formula & system & theory & Bader charge of the reacting Sr atom at the transition state [e] & Bader charge of the reacting O atom at the transition state [e] & Bader charge of the reacting C atom at the transition state [e] & Bader charge of the reacting F atom at the transition state [e] \\
\hline
clean tetragonal SrTiO$_{3}$(001) with SrO as the outermost layer & etch step CF4(g) → CF3 (on 1 O and 1 Sr) + F (on 4 Sr and 1 Ti) (CF4 breaking its C-F bond), 1.21 nm^2 surface supercell & r2SCAN+rVV10 & 1.63 & -1.24 & 2.14 & -0.64 \\